Calculated properties

## gas-phase dissociative electron attachment e⁻ + AsMe2(OSiMe3) → AsMe(OSiMe3) + CH3⁻
ωB97M-V//ωB97X-D3(BJ) results
remark: not checked against measurements
thermodynamic threshold energy at 0 K: 2.67 eV

## cubic yttrium oxide [Ia-3], nearest-neighbor N_O–Si_Y pair, charge +4, C1 symmetry, local vibrational mode: the highest of 6
HSE06 at r2SCAN's lattice results
remark: its lab check passed, but had no case like this
harmonic frequency: 1021 cm-1

## acetic acid-assisted hydrolysis of the Si-N bond of Si(NH2)3-N(SiH3)2 (a cluster model of silicon nitride) in aqueous solution, 3 extra explicit H2O, [etchant] = 1 M, associative pathway
ωB97M-V/SMD//B3LYP-D4 results
remark: this method missed its lab check
Eel(reactant complex) − Eel(separated reactants): -56.9 kJ/mol
first-intermediate (adduct) electronic energy relative to the free reactants: -71.9 kJ/mol
electronic energy of the second transition state (hydrogen transfer) with respect to the isolated reactants: -69.9 kJ/mol
electronic energy of the addition intermediate Int2 relative to the separated-reactant asymptote: -70.6 kJ/mol
electronic energy of the third transition state (hydrogen transfer) with respect to the separated reactants: -54.3 kJ/mol
electronic energy of adduct INT3 minus the sum of the electronic energies of the isolated reactants: -70.5 kJ/mol

## surface dissociation step H2(ad) → 2 H(ad) on iridium(211) with a pre-existing fluorine coverage of 14.6 atoms per nm², slab area 1.09 × 10⁻¹⁴ cm² per cell
rev-vdW-DF2 results
remark: the layer has a lower arrangement that the search missed; the layer rearranges into a higher form than its reference, and a lower one may exist; getting through the layer probably has a higher barrier
length of the breaking H-H bond at the TS: 1.33 Å
modulus of the imaginary harmonic frequency of the transition structure on a rigid slab: 554 cm-1
transition-state net Bader charge of the adsorbate: 0.18 e
E_ZPE(TS) − E_ZPE(IS): 0.04 eV

## gas-phase dissociative ionization e⁻ + TiH(vinyl)3 → TiH(vinyl)2⁺ + C2H3 + 2 e⁻
CCSD(T)//ωB97X-D3(BJ) results
remark: not checked against measurements; some of this molecule's thresholds have a large triples correction
thermodynamic threshold energy at 0 K: 9.74 eV

## amorphous indium gallium zinc oxide with an atomic ratio of In:Ga:Zn = 2:1:2, Ga atom (neighbours O at 1.86, 1.94, 1.95 and 2.01 Å; H at 1.71 Å; nearest metal Zn at 2.87 Å; 1.71 Å from the defect) at an O vacancy holding one H (charge -1; as H on metal; the missing O was bonded to 2 In and 1 Ga; nearest metals Ga at 1.6 Å, In at 1.6 Å, In at 2.8 Å, Ga at 3.2 Å and Zn at 3.5 Å)
DFT (r2SCAN) results
remark: such values missed their lab check; a learned potential made the glass; it may ionize in a larger cell; metals trap two of the electrons, and in HSE06 such forms are almost never as stable as charge +1
gallium-71 quadrupolar coupling C_Q: 19.8 MHz
EFG asymmetry parameter η: 0.16

## single Bi adatom on 1L-MoSe2, unreacted on the surface
DFT (PBEsol) results
remark: the same calculation in r2SCAN+rVV10 missed its lab check
binding energy relative to the free atom (positive = bound): 0.35 eV

## clean C54-TiSi2(001) slab, C atom (in C5H5; bonded to H and 2 C, and to Ti of the surface; one of 5 alike) of reacted HfCp(NMe2)3 (split into C6H18HfN3 (on Si and Ti) and C5H5 (on Ti)), adsorption density 0.64 nm⁻²
RPBE ΔSCF on r2SCAN+rVV10 geometries results
remark: not checked against measurements; the thin slab distorts; the surface is metastable, as it has a lower form; other products may be lower
core-level C 1s binding-energy shift (relative to C bonded to H, 2 C and Hf in gaseous HfCp(NMe2)3, after adding the adsorbate-free surface's work function): -1.74 eV

## cubic purple plague [Fm-3m], free-standing 0.83 nm diameter [100] nanowire, wire stoichiometry Al12Au6, 18 atoms in the 1D unit cell
PBEsol + non-self-consistent spin-orbit coupling on rescaled r2SCAN geometries results
density of states at the Fermi level: 0.374 states/(eV atom)

## HCO on Ru(0001) with 2.9 preadsorbed PF3 per nm², slab area 1.02 × 10⁻¹⁴ cm² per cell
optB88-vdW//rev-vdW-DF2 results
remark: the same calculation in rev-vdW-DF2 missed its lab check on clean surfaces; an adsorbed state may be short-lived
change in E_ads with respect to the pristine surface (positive = less strongly bound): -0.02 eV

## a free-standing (-111) film of 6 cation layers cut from monoclinic (P21/c) ZrO2, with 2 H2O taken up on each face, doped with 2 Al for Zr and 1 O vacancy per 44 Å² cell, dopants in the outermost cation layer
r2SCAN+rVV10 results
remark: not checked against measurements; includes a lasting rearrangement of the host
Al incorporation energy with corundum as the source and monoclinic ZrO2 as the sink: 0.438 eV per Al

## reaction Al(iPr-amd)I2* → AlI2* + iPr-amd* on Al/Cu-terminated θ-CuAl2(101), iPr-amd: N,N'-diisopropylacetamidinate
harmonic transition-state theory on RPBE//rev-vdW-DF2 results
log10 of the reverse reaction rate per site in s⁻¹ at unit coverages and 300 °C: 9.0
log10 of the reactive sticking coefficient at 300 °C: -15.9

## amorphous oxide of Ga and Zn in the atomic ratio 1:1, O atom (bonded to 2 Ga and 2 Zn; 2.96 Å from the defect) at an O vacancy holding one H (charge +1; as H on metal; the missing O was bonded to 2 Ga and 1 Zn; nearest metals Ga at 1.8 Å, Zn at 2.0 Å, Ga at 3.1 Å, Ga at 3.5 Å and Zn at 3.6 Å)
DFT (r2SCAN) results
remark: not checked against measurements; a learned potential made the glass; without the cell's charged background, about 0.2 eV higher per unit of positive charge; with the core hole its sign may differ
ΔEB(O 1s, initial state) with respect to the pristine-film O average: 0.38 eV
defect-induced initial-state shift in the O 1s binding energy of the same atom: -0.18 eV

## gaseous OsCl3, name: osmium trichloride
binary-encounter-Bethe (BEB) theory on G0W0 levels//ωB97X-D3(BJ) results
remark: not checked against measurements
maximum total ionisation cross section by electron impact: 16.0 Å²
peak position of the electron-impact ionization cross section: 70 eV

## rutile TiO2 with 3 V for Ti and 1 Li for Ti in 16 formula units, lowest arrangement found, stress-free, space group Cm, the ideal rutile cell's axes a ≤ b
DFT-LDA results
remark: not checked against measurements; functionals disagree on whether it's polar; the cell is polar, so this may be a frozen ferroelectric's response; undoped rutile TiO2 comes out much too soft; includes local shifts around the defects
ionic polarization P_ion (nominal charges): 16.2 μC cm⁻²

## atomic N on the AlN(0001) surface with its top Al atoms 75% OH-capped and 25% H2O-capped, coverage 1.00 per nm², reacted: NH (with H from the surface, on O)
rev-vdW-DF2//r2SCAN+rVV10 results
remark: not checked against measurements; the slab has an unscreened polarization field; the surface is metastable, as it has a lower form; other products may be lower
reactive chemisorption energy, gas-phase reference (negative = exothermic): -2.16 eV